At the r2SCAN+D4 level, Bi2SeSCl2 (Pmc21) (remark: doubtful: the cell and its end members may not have kept one structure) shows a ΔE_mix vs. Pnma BiSCl and Pnma BiSeCl of 5.377 meV per atom.